Calculated properties

With vdW-DF-C09, we obtain for Ta7Ir (Im-3m) a volume of 17.1 Å3/atom.
With MS1, we obtain for CaNi3SiGe3O12 (R-3) a largest local spin magnetic moment μ_spin of 0.000 μ_B.
Calculations on Sc4RhAu2Ga (R-3m, #166) with GGA-PBEsol yield a volume of 18.1 Å3/atom.
Calculations on Ca6SO2I6 (P-31m) with rVV10 yield a formation energy of -2.16 eV/atom.
Calculations on CsTlRuCl6 (F-43m) with TM yield a net magnetic moment μ of 0.22 μ_B/atom.
With PET-OMat-S (machine-learned potential), we obtain for Co4PtAl3 (P4mm, #99) a volume of 12.7 Å3/atom.
Calculations on Pb2Ge3O8 (C2/m) with GGA-PBEsol yield an average electron effective mass of 0.50 m0.
With PET-OMat-S (machine-learned potential), we obtain for Sc4RhCo2Cd (R-3m, #166) a B0 of 100 GPa.
Calculations on C9H7As3 (P-1) with HSE06+D3(BJ) (remark: doubtful: it includes the strain energy of another functional's geometry) yield a formation energy of 0.43 eV/atom.
Calculations on Li3AcAs2 (P-3m1, #164) with HSE12 yield a volume of 20.3 Å3/atom.
With HSE, we obtain for Ni5AgCu4In2 (Cm, #8) a calculated energy band gap of 0.00 eV.
With GGA-PBEsol, we obtain for LiSbF6 (Fm-3m, #225) a formation energy of -2.55 eV/atom.